Br<sub>36</sub>HgRb<sub>12</sub>U<sub>5</sub> (space group P-1, no. 2) was studied in r2SCAN+U (remark: the magnetic order is undecided), where its net magnetic moment μ equals 0.15 μB/atom.

Within r2SCAN, Al<sub>2</sub>Cr<sub>2</sub>FeMgO<sub>8</sub> (space group Imm2, no. 44) is found to have a net magnetic moment μ of 0.00 μB/atom.

Within r2SCAN+rVV10, BeO<sub>4</sub>Zn<sub>3</sub> (space group P-43m, no. 215) is found to have a net magnetic moment μ of 0.00 μB/atom.

Within r2SCAN, GdO<sub>16</sub>TaZr<sub>6</sub> (space group P1, no. 1) (remark: the magnetic order is undecided) is found to have a net magnetic moment μ of 0.29 μB/atom.

GeNiO<sub>4</sub> (space group Pnma, no. 62) was studied in r2SCAN+rVV10, where its net magnetic moment μ equals 0.00 μB/atom.

Within r2SCAN, LiRhSiZn (space group F-43m, no. 216) is found to have a net magnetic moment μ of 0.00 μB/atom.

Within HSE06, K2PdS (space group P3121) is found to have a net magnetic moment μ of 0.00 μB/atom.

DyPaO4 (space group P42/mmc) was studied in r2SCAN (remark: 4f moments left out), where its net magnetic moment μ equals 0.00 μB/atom.

Within HSE06, B<sub>2</sub>BeO<sub>4</sub> (space group R-3, no. 148) is found to have a net magnetic moment μ of 0.00 μB/atom.

Au<sub>7</sub>F<sub>48</sub>RuSb<sub>7</sub>Sn (space group P1, no. 1) was studied in r2SCAN+rVV10 (remark: the magnetic order is undecided), where its net magnetic moment μ equals 0.06 μB/atom.

Within r2SCAN, Al<sub>9</sub>Ba<sub>3</sub>CsMg<sub>7</sub>N<sub>16</sub> (space group P1, no. 1) is found to have a net magnetic moment μ of 0.00 μB/atom.

AsCdSeY (space group P3m1, no. 156) was studied in r2SCAN+rVV10, where its net magnetic moment μ equals 0.00 μB/atom.

Be<sub>4</sub>N<sub>4</sub>Pa (space group I4<sub>1</sub>/amd, no. 141) was studied in r2SCAN (remark: the magnetic order is undecided), where its net magnetic moment μ equals 0.11 μB/atom.

Cs5As3O10 (space group C2) was studied in r2SCAN+rVV10, where its net magnetic moment μ equals 0.00 μB/atom.

Within r2SCAN+rVV10, Fe<sub>8</sub>Se<sub>18</sub>Sn (space group Pnnm, no. 58) is found to have a net magnetic moment μ of 0.00 μB/atom.

O<sub>24</sub>Rb<sub>2</sub>Si<sub>4</sub>Sr<sub>3</sub>Te<sub>4</sub> (space group R-3, no. 148) was studied in r2SCAN+rVV10, where its net magnetic moment μ equals 0.00 μB/atom.

Within r2SCAN, CdKPt<sub>4</sub>Si<sub>2</sub> (space group I-42m, no. 121) is found to have a net magnetic moment μ of 0.00 μB/atom.

Sr2Ni2ScO4Cl2F (space group Cmcm) was studied in r2SCAN+rVV10, where its net magnetic moment μ equals 0.00 μB/atom.

PbHfO4 (space group Cmmm) was studied in r2SCAN, where its net magnetic moment μ equals 0.00 μB/atom.

strontium cyanamide (space group I4/mcm, no. 140) was studied in HSEsol, where its net magnetic moment μ equals 0.00 μB/atom.

Within r2SCAN, RbWO3 (space group Pm-3m) is found to have a net magnetic moment μ of 0.00 μB/atom.

CaCoGa5 (space group P4/mmm) was studied in r2SCAN, where its net magnetic moment μ equals 0.00 μB/atom.

Within r2SCAN, Sc4Al2N3 (space group P-3m1) is found to have a net magnetic moment μ of 0.00 μB/atom.

Within r2SCAN+rVV10, As2TeSe2 (space group C2/m) is found to have a net magnetic moment μ of 0.00 μB/atom.